First-principles data

1. Li$_{3}$Sm$_{2}$YTe$_{6}$ (C2/m): r2SCAN+rVV10 hole effective mass m$_{h}$* normal to the (001) plane 0.25 m₀, m$_{h}$* along b 1.4 m₀, hole mass along the a-axis 1.4 m₀